Calculated properties

When Ru(CO)4 on H-precovered Ru(0001) (3.9 H/nm²) (1.02 nm² cell) is calculated with rev-vdW-DF2 (remark: this method missed its lab check on clean surfaces; a ligand is bound by another atom than usual; an adsorbed state may be short-lived; it may split as it lands; the search may have missed a lower arrangement of the layer), the adsorption energy penalty vs. the clean surface (positive = weaker binding) is 0.07 eV.
When PbNbS2 (No. 194) (r2SCAN structure) is calculated with HSE06 + Boltzmann transport with a constant mean free path (remark: the same calculation in r2SCAN missed its lab check; so anisotropic that a polycrystal's value can lie far from the mean), the low-field Hall coefficient R_0 for H ∥ a at T = 295 K is 11.7 ×10⁻¹⁰ m³/C, the low-field ordinary Hall coeff. (295 K, B ∥ c, n-type negative) is 7.40 ×10⁻¹⁰ m³/C and the 295 K ordinary Hall coeff. (low field, avg. over directions, − for electrons, + for holes) is 10.3 ×10⁻¹⁰ m³/C.
We ran r²SCAN+rVV10 on β-Ga2O3(010) prehydroxylated to 5.8 terminal and 5.8 bridging OH per nm² and then covered with 4.4 adsorbed HCl per nm² (1.37 nm² cell) and found that its Q_Bader (mean) of added Cl bound to 1 Ga is -0.67 e and its average Cl–Ga bond length of added Cl bonded to 1 Ga is 2.376 Å.
We ran hybrid DFT (HSE06) on a Si vacancy in β-Si3N4 (No. 176) (in its lowest form at each charge) (remark: not checked against measurements) and found that its lowest principal value of the defect elastic dipole, q = -2, Fermi energy at the valence-band maximum (expansion positive) is -10.4 eV, its middle eigenvalue of the elastic dipole tensor, charge state -2, E_F at the valence band maximum (positive for lattice expansion) is 0.5 eV and its elastic dipole tensor, max. principal value (q = -2, E_F at VBM, > 0 for expansion) is 4.7 eV.